Compound & Space group & Functional & Plasma energy ħω_p [eV] & rms electron group velocity at E_F [×10⁵ m/s] & Resistivity–mean free path product (ρλ) [×10⁻¹⁶ Ω m²] & Lowest free-carrier plasma energy [eV] & Maximum plasma frequency [eV] & Resistivity–mean free path product along the best axis [×10⁻¹⁶ Ω m²] \\
\hline
Ba4InBi8 & Pmm2 & r²SCAN+rVV10 & 3.67 & 7.38 & 30.1 & 1.25 & 4.61 & 21.7 \\
Au2PbP2 & Cmcm, orthorhombic & r²SCAN & 5.04 & 7.75 & 15.9 & 4.75 & 5.35 & 13.2 \\